DFT results

formula & functional & E − E$_{start}$ [eV] \\
\hline
Si: silicon with 2 N and 1 H added, in charge state +1, structure 43b857 & PBEsol & -0.15 \\